DFT results

r2SCAN run on CaSn2Te3 [P-3m1, no. 164], temperature: 300, doping: 20 finished: conductivity mass with 10²⁰ electrons per cm³ at 300 K = 0.41 mₑ, complexity factor with 10²⁰ electrons per cm³ at 300 K = 2.9, peak power factor with electrons at 300 K for 10 fs = 16.9 μW/(cm K²), peak power factor with electrons at 300 K for 10 fs along the best axis = 30.2 μW/(cm K²), ratio of the best axis's peak power factor with electrons at 300 K to the worst axis's at that doping = 1.0, conductivity mass with 10²⁰ holes per cm³ at 300 K = 0.30 mₑ
r2SCAN with spin-orbit coupling run on OsAs2Se [P1, no. 1], temperature: 300, doping: 20 finished: conductivity mass with 10²⁰ electrons per cm³ at 300 K = 0.48 mₑ, peak power factor with electrons at 300 K for 10 fs = 2.7 μW/(cm K²), peak power factor with electrons at 300 K for 10 fs along the best axis = 3.9 μW/(cm K²), conductivity mass with 10²⁰ holes per cm³ at 300 K = 0.45 mₑ, peak power factor with holes at 300 K for 10 fs = 3.7 μW/(cm K²), peak power factor with holes at 300 K for 10 fs along the best axis = 4.5 μW/(cm K²)